Simulation summary

crystal  system  method  result
gaseous SiO(OH)⁻  singlet, anion of: hydroxooxosilicon  ωB97X-D3(BJ)  center-to-ligand d_min(Si–O) 1.562 Å; longest centre–ligand distance r_max(Si–O) 1.725 Å; bond angle ∠(O–Si–O) 108 °
gaseous Si(OMe)3(StBu)⁻  doublet, in loosely held pieces, anion of: (tert-butanethiolato)trimethoxysilane  ωB97X-D3(BJ)  Si-O distance (min.) 1.670 Å; Si–S distance 2.009 Å